compound	symmetry	case	method	effective mass of electrons [m_0]
2H delafossite AlAgO$_2$	-	applied [0001]–[11$\bar{2}$0] shear of +6.75%	SOGGA11	0.51
tetragonal ordered Sr$_{0.5}$Ca$_{0.5}$F$_2$	No. 123	ε$_{biax}$ = -3% in the (001) plane, all other strains zero	PBEsol	0.58
tetragonal ordered Mg$_{0.5}$Zn$_{0.5}$PbSe$_2$	No. 82	-	PBEsol	0.45
tetragonal ZnNa$_2$SiSe$_4$	No. 82	at 2 GPa	PBEsol	0.20
rhombohedral ordered Ga$_{0.6}$Al$_{0.4}$P$_{0.8}$As$_{0.2}$	No. 160	ε$_{biax}$ = +1% in the (0001) plane	r2SCAN	0.36
AgNa2VSe4	I-42m	on the lattice of KNa2VSe4	LDA	0.42
hexagonal AuYO$_2$	No. 194	-	PBEsol	0.43
triclinic TlC$_4$O$_2$F$_2$	No. 2	uniaxially strained by -1.5% along [010]	r2SCAN	1.06